Simulation summary

[PBE] CoFeO₃ [R3̄, No. 148]: magnetic moment = 0.73 μB per atom
[WC] NiPdPt₂Ge₄ [Pm, No. 6], external pressure of 3 GPa: volume = 15.3 Å³ per atom
[rev-vdW-DF2] ordered Ta₀.₂Nb₀.₈N [Cm, No. 8]: density of states within about 0.2 eV of the Fermi level = 0.108 states/eV per atom
[PET-OMat-S+D3(BJ) (machine-learned potential)] Al₅Ga₂As₇ [C2, No. 5], (100) plane strained biaxially by -3%: volume = 22.0 Å³ per atom
[PBEsol] TiHf₂N₃ [P3̄m1, No. 164]: volume = 10.7 Å³ per atom
[PBEsol+U] WNiSrBaO₆ [F4̄3m, No. 216], +1.6% strain along the [001] axis, no transverse cell relaxation: magnetic moment = 0.20 μB per atom
[PBEsol] zinc-blende ZnS, uniaxial strain ε = -1% along [111]: energy relative to the unstrained cell = 0.811 meV/atom, uniaxial stress, positive in tension = -1.219 GPa
[PBE] ordered W₀.₇₅Mo₀.₂₅O₃ [P4, No. 75] (remark: doubtful): electron effective mass = 0.24 electron masses
[PBEsol] MoReO₆ [P4/mmm, No. 123], (001) plane strained biaxially by +2.4%: lattice constant a = 3.866 Å, lattice constant c = 7.534 Å, density = 5.575 g/cm³, mean distance to the nearest neighbour = 1.902 Å, shortest distance from Mo to its first shell of neighbours = 1.909 Å, longest distance from Mo to its first shell of neighbours = 1.933 Å
[MACE-MPA-0 (machine-learned potential)] Ti₂WNbO₈ [Immm, No. 71] (remark: doubtful: it relaxed to a cell whose proportions differ from the given one's by over 8%): volume = 11.6 Å³ per atom
[PBEsol] HfGe₄SiN₈ [R3m, No. 160], (101̄0) plane strained biaxially by -0.8%: volume = 10.2 Å³ per atom
[PBEsol] VTiSi₂ [Pmmm, No. 47]: density of states within about 0.2 eV of the Fermi level = 0.703 states/eV per atom, mean Fermi velocity = 3.659 10⁵ m/s
[PET-MAD-S 1.6 (machine-learned potential)] Cu₃Se₂ [Cmm2, No. 35], (001) plane strained biaxially by -1.2%: energy relative to the unstrained cell = 1.281 meV/atom, mean in-plane stress, positive in tension = -0.981 GPa
[PBE] YAlN2 [R3m]: volume = 14.5 Å³ per atom
[r²SCAN] Ga₄Na₉ [Cmcm, No. 63], (001) plane strained biaxially by -4.5%: volume = 24.0 Å³ per atom
[r2SCAN+D3(BJ)] ordered In₀.₅Ga₀.₅Se₀.₅Te₀.₅ [R3m, No. 160]: volume = 29.8 Å³ per atom